HSE06 ΔSCF on r²SCAN geometries run on amorphous In-Ga-Zn-O (In:Ga:Zn = 2:1:2), Ga atom (neighbours O at 1.81, 1.84 and 1.84 Å; H at 1.65 Å; nearest metal Zn at 3.12 Å; 1.65 Å from the defect) at an O vacancy holding one H (charge -1; as H on metal; the missing O was bonded to 1 In, 1 Ga and 1 Zn; nearest metals Ga at 1.8 Å, Zn at 2.0 Å, In at 2.5 Å, Zn at 3.0 Å and Zn at 3.3 Å) (remark: not checked against measurements; a learned potential made the glass; it may ionize in a larger cell; metals trap two of the electrons, and in HSE06 such forms are almost never as stable as charge +1; includes a lasting rearrangement of the glass; without the cell's charged background, about 0.2 eV higher per unit of positive charge) finished: core-level Ga 2p binding-energy shift (relative to its element's mean in the defect-free film) = 0.10 eV
r²SCAN ΔSCF run on amorphous Ga2O3, Ga atom (with a share of the trapped electrons; neighbours O at 1.84, 1.94 and 1.95 Å; nearest metal Ga at 2.49 Å; 1.6 Å from the defect) at an O vacancy (charge 0; the missing O was bonded to 3 Ga; nearest metals Ga at 1.6 Å, Ga at 1.6 Å, Ga at 1.9 Å, Ga at 3.4 Å and Ga at 3.5 Å) (remark: not checked against measurements; a learned potential made the glass) finished: core-level Ga 2p binding-energy shift (relative to its element's mean in the defect-free film) = 0.15 eV